W (No. 229), ordered alloy with Te substituting for 1 of 16 W atoms, neutral W15Te cell of symmetry Pm-3m, in tension along [100], other stresses relaxed by PBEsol → true tensile stress (at 1% tensile strain) 3.05 GPa, true tensile stress (at 2.5% tensile strain) 7.15 GPa, true tensile stress (at 5% tensile strain) 13.1 GPa, true tensile stress (at 7.5% tensile strain) 18.0 GPa, true tensile stress (at 10% tensile strain) 21.3 GPa, true tensile stress (at 12.5% tensile strain) 22.5 GPa
InAs (No. 216), under a constant hydrostatic tension of 2 GPa, in tension along [100], other stresses relaxed, stress and strain counted from the hydrostatic state by PBEsol → true tensile stress (at 30% tensile strain) 12.3 GPa, true tensile stress (at 32.5% tensile strain) 12.3 GPa, true tensile stress (at 35% tensile strain) 12.0 GPa
NbAl$_{3}$ (No. 139), D022 structure, in tension along [001], other stresses relaxed by PBEsol → true tensile stress (at 15% tensile strain) 27.4 GPa
PtAl$_{2}$ (No. 225), fluorite-type structure, under a constant hydrostatic tension of 2 GPa, in tension along [100], other stresses relaxed, stress and strain counted from the hydrostatic state by PBEsol → true tensile stress (at 1% tensile strain) 0.91 GPa, true tensile stress (at 2.5% tensile strain) 2.17 GPa, true tensile stress (at 5% tensile strain) 4.16 GPa, true tensile stress (at 7.5% tensile strain) 6.01 GPa
TiN (Fm-3m), ordered alloy with Ta on 1 of 8 Ti sites, neutral Ti7TaN8 cell of symmetry Fm-3m, in tension along [100], other stresses relaxed by PBEsol → true tensile stress (at 1% tensile strain) 5.73 GPa, true tensile stress (at 2.5% tensile strain) 13.3 GPa, true tensile stress (at 5% tensile strain) 23.3 GPa, true tensile stress (at 7.5% tensile strain) 30.2 GPa, true tensile stress (at 10% tensile strain) 34.0 GPa, true tensile stress (at 12.5% tensile strain) 35.2 GPa
BeTe (F-43m), in tension along [100], other stresses relaxed by RPBE → true tensile stress (at 15% tensile strain) 11.3 GPa, true tensile stress (at 17.5% tensile strain) 13.0 GPa, true tensile stress (at 20% tensile strain) 14.5 GPa, true tensile stress (at 22.5% tensile strain) 15.9 GPa, true tensile stress (at 25% tensile strain) 17.2 GPa, true tensile stress (at 27.5% tensile strain) 18.4 GPa
BeO (No. 186), wurtzite structure, in tension along [2-1-10], other stresses relaxed by r2SCAN (remark: past the first instability in r2SCAN) → true tensile stress (at 22.5% tensile strain) 45.1 GPa, true tensile stress (at 25% tensile strain) 45.7 GPa, true tensile stress (at 27.5% tensile strain) 45.7 GPa, true tensile stress (at 30% tensile strain) 45.2 GPa, true tensile stress (at 32.5% tensile strain) 44.1 GPa
NiSi2 (Fm-3m), fluorite-type structure, in tension along [100], other stresses relaxed by RPBE → true tensile stress (at 30% tensile strain) 18.7 GPa, true tensile stress (at 32.5% tensile strain) 19.7 GPa, true tensile stress (at 35% tensile strain) 20.6 GPa, true tensile stress (at 37.5% tensile strain) 21.6 GPa
TiO$_{2}$ (No. 136), rutile-type structure, in tension along [001], other stresses relaxed by PBEsol (remark: past the first instability in r2SCAN) → true tensile stress (at 1% tensile strain) 3.78 GPa, true tensile stress (at 2.5% tensile strain) 8.95 GPa, true tensile stress (at 5% tensile strain) 16.5 GPa, true tensile stress (at 7.5% tensile strain) 22.8 GPa, true tensile stress (at 10% tensile strain) 28.2 GPa, true tensile stress (at 12.5% tensile strain) 32.7 GPa
Co (P63/mmc), in tension along [0001], other stresses relaxed by RPBE (remark: past the first instability in PBEsol) → true tensile stress (at 27.5% tensile strain) 32.3 GPa, true tensile stress (at 30% tensile strain) 32.1 GPa, true tensile stress (at 32.5% tensile strain) 31.7 GPa
Cu (Fm-3m), ordered alloy with Bi on 1 of 16 Cu sites, neutral Cu15Bi cell of symmetry Im-3m, in tension along [110], other stresses relaxed by r2SCAN → true tensile stress (at 1% tensile strain) 1.03 GPa, true tensile stress (at 2.5% tensile strain) 2.22 GPa, true tensile stress (at 5% tensile strain) 3.27 GPa, true tensile stress (at 6.2% tensile strain) 3.51 GPa, true tensile stress (at 6.9% tensile strain) 3.54 GPa, true tensile stress (at 7.5% tensile strain) 3.52 GPa
GaSb (No. 216), in tension along [110], other stresses relaxed by PBEsol → true tensile stress (at 22.5% tensile strain) 6.84 GPa
AlAs (No. 216), under a constant hydrostatic tension of 2 GPa, in tension along [100], other stresses relaxed, stress and strain counted from the hydrostatic state by RPBE → true tensile stress (at 15% tensile strain) 11.6 GPa, true tensile stress (at 17.5% tensile strain) 13.4 GPa, true tensile stress (at 20% tensile strain) 14.9 GPa, true tensile stress (at 22.5% tensile strain) 16.3 GPa, true tensile stress (at 25% tensile strain) 17.3 GPa, true tensile stress (at 27.5% tensile strain) 18.1 GPa
CdTe (No. 216), in tension along [210], other stresses relaxed by RPBE → true tensile stress (at 30% tensile strain) 4.86 GPa, true tensile stress (at 32.5% tensile strain) 4.77 GPa
ZrN (No. 225), in uniaxial strain normal to (110), lateral lattice held by PBEsol (remark: past the first instability in r2SCAN) → true tensile stress (at 18% tensile strain) 46.3 GPa, true tensile stress (at 21% tensile strain) 48.8 GPa, true tensile stress (at 24% tensile strain) 50.3 GPa, true tensile stress (at 27% tensile strain) 50.7 GPa, true tensile stress (at 30% tensile strain) 50.5 GPa, true tensile stress (at 33% tensile strain) 50.1 GPa
AlN (No. 216), in tension along [100], other stresses relaxed by RPBE (remark: past the first instability in r2SCAN) → true tensile stress (at 22.5% tensile strain) 56.3 GPa, true tensile stress (at 25% tensile strain) 62.0 GPa, true tensile stress (at 27.5% tensile strain) 67.2 GPa, true tensile stress (at 30% tensile strain) 71.7 GPa, true tensile stress (at 32.5% tensile strain) 75.4 GPa, true tensile stress (at 35% tensile strain) 78.3 GPa